amorphous HfO2 on amorphous In2O3, model's 12 Hf atoms bonded to six O in the amorphous HfO2 in a stack; PBEsol on HSE06 geometries (remark: atoms' shifts narrowly missed their lab check; one small model of the interface; the frozen core made Hf's shifts 21% too large in test molecules); mean initial-state Hf 4f core-level shift (CLS), referenced to the average BE inside the a-HfO2 -0.16 eV; initial-state Hf 4f XPS shift (minimum, referenced to the average peak position inside the amorphous HfO2 film) -0.62 eV; upper end of the range of initial-state Hf 4f binding-energy shifts from the average line inside the a-HfO2 0.14 eV
Si(100)-(2×1) with two H per dimer, one on each dimer atom, bis(cyclopentadienyl)dimethylhafnium adsorbed, 1.18 nm² surface unit cell, gas-phase pressure of 10 Pa; transition-state theory on HSE06-D3(BJ)//r2SCAN+rVV10 (remark: not checked against measurements); lg θeq for molecular adsorption at 250 °C, with no reactions considered -7.7
gaseous MoF5⁻, triplet, anion of: molybdenum pentafluoride; PBE0-D3(BJ)//ωB97X-D3(BJ) (remark: the singlet is spin-contaminated, so the true gap is probably about twice this); Eel(S = 0) − Eel(S = 1) 0.40 eV
neutral V atom interacting with a second neutral V atom in vacuum, collision: head-on, energy: CM frame, electronic state: lowest found; scalar-relativistic CCSD(T) (remark: not checked against measurements); distance of closest approach r0 at E = 1000 eV 0.500 angstrom; distance of closest approach r0 at E = 3000 eV 0.3346 angstrom
RhSi in Pnma, Si on Rh's site paired with one Rh vacancy; RPBE (remark: the same calculation in r2SCAN missed its lab check on diffusion in compounds; a lower path may exist); a-axis diffusion barrier 2.55 eV; activation energy for diffusion along a (formation + migration), stoichiometric crystal at 300 °C 6.72 eV; a-direction migration barrier Em (reference: lowest metastable intermediate on the path) 2.47 eV; activation energy for migration along [010] 2.37 eV; total diffusion barrier along the b axis including defect formation, at stoichiometry and 300 °C 6.55 eV; diffusion barrier along [010] with the lowest metastable state along the pathway as the energy zero 2.29 eV
an O vacancy near the interface of amorphous HfO2 on amorphous InGaZnO4, 1.0 Å into the amorphous InGaZnO4 from interface 1; HSE06 (remark: one site in one model; one charge is only metastable; includes a wider rearrangement of the stack; a lower structure may be missing; this method missed its lab check); defect level (+2/+1) above EV of a-InGaZnO4 4.45 eV
fragmentation of gaseous CHF2CH2 into CHF2 and CH2⁻ upon electron capture, parent molecule: 2,2-difluoroethyl radical; PBE0-D3(BJ)//ωB97X-D3(BJ) (remark: not checked against measurements); reaction threshold energy from thermochemistry at 0 K 3.76 eV
a free-standing (111) film of 3 cation layers cut from monoclinic (P21/c) Hf0.5Zr0.5O2, Hf and Zr in alternate planes, with 4 × (O replaced by 2 F) on each face per 49 Å² cell; r2SCAN+rVV10 (remark: not checked against measurements); out-of-plane distance between metal-ion layers 1 and 2, numbered from each free surface and averaged over the two 2.906 angstrom